[GGA-PBE] C54 titanium disilicide, -1% uniaxial strain along [001]: D(E) averaged from about 0.2 eV below to about 0.2 eV above EF = 0.364 states/eV per atom, strain energy per atom = 1.782 meV/atom, σ_uniaxial (tensile > 0) = -4.037 GPa